First-principles data

When a (11-20) slab of hexagonal CoAg [#187] (4.1-Å-thick slab) is calculated with PBE, the net magnetic moment μ is 0.92 μB/atom. We ran PBE+D3(BJ) on an ultrathin sheet of monoclinic VPtSe2Te2 [#8] (2 layers thick) and found that its net magnetic moment μ is 0.14 μB/atom. We ran r2SCAN+rVV10 on an ultrathin sheet of rhombohedral GeCrTe3 [#148] (2 layers thick) and found that its net magnetic moment μ is 0.60 μB/atom. We ran PBEsol on a (11-20) slab of rhombohedral NiPt [#166] (6.7-Å-thick slab) and found that its net magnetic moment μ is 0.53 μB/atom. When monoclinic Ti2WVO8 [#8] is calculated with PBE+U, the net magnetic moment μ is 0.18 μB/atom. We ran HSE06 on SrNiO2 [Cmcm] and found that its net magnetic moment μ is 0.00 μB/atom. When tetragonal LiMnAs [#129] is calculated with PBE (remark: not the ground state), the net magnetic moment μ is 0.54 μB/atom. When a (110) slab of tetragonal Fe2CoPd [#123] (3.8-Å-thick slab) is calculated with LDA, the net magnetic moment μ is 1.98 μB/atom. When a (001) slab of bcc Fe [#229] (12.7-Å-thick slab) is calculated with PBEsol, the net magnetic moment μ is 2.47 μB/atom. When a (100) slab of tetragonal TiVO4 [#119] (7.5-Å-thick slab) is calculated with PBEsol, the net magnetic moment μ is 0.12 μB/atom. We ran rev-vdW-DF2 on an ultrathin sheet of trigonal CrSbS3 [#156] (3 layers thick) and found that its net magnetic moment μ is 0.60 μB/atom. We ran PBEsol on a (110) slab of B2 NiMn [#221] (6.2-Å-thick slab) and found that its net magnetic moment μ is 2.21 μB/atom. When a (100) slab of orthorhombic Mn2RuGe [#40] (4.1-Å-thick slab) is calculated with PBE, the net magnetic moment μ is 1.42 μB/atom. We ran r2SCAN on the (110) surface of FeCoB [Fmmm] (5.3 Å film) and found that its net magnetic moment μ is 1.24 μB/atom. We ran optB88-vdW+U on Pr2O2Se [P-3m1] and found that its net magnetic moment μ is 0.80 μB/atom. We ran revPBE on NiAs-type CrSb and found that its net magnetic moment μ is 1.46 μB/atom. We ran optB86b-vdW on sidorenkite (Na3MnCPO7) and found that its net magnetic moment μ is 0.38 μB/atom. We ran LDA on a (110) slab of tetragonal CoAgAl2 [#123] (4.0-Å-thick slab) and found that its net magnetic moment μ is 0.04 μB/atom. We ran PBE on the (111) surface of Mn3Ge [Pm-3m] (8.3 Å film) and found that its net magnetic moment μ is 1.46 μB/atom. We ran PBE+rVV10L on a sheet of MgP2TiS6 [C2] (1 layer) (remark: not the ground state; doubtful: the smearing may have much effect on the result) and found that its net magnetic moment μ is 0.19 μB/atom. We ran r2SCAN on a (110) slab of tetragonal Fe3Ni2 [#139] (5.3-Å-thick slab) and found that its net magnetic moment μ is 2.09 μB/atom. We ran PBEsol on cubic ZnCdMn4S8 [#216] and found that its net magnetic moment μ is 0.59 μB/atom. When rhombohedral MnFe3N [#166] is calculated with RPBE, the net magnetic moment μ is 1.20 μB/atom. When orthorhombic Sr2SbVO6 [#38] is calculated with PBE, the net magnetic moment μ is 0.07 μB/atom.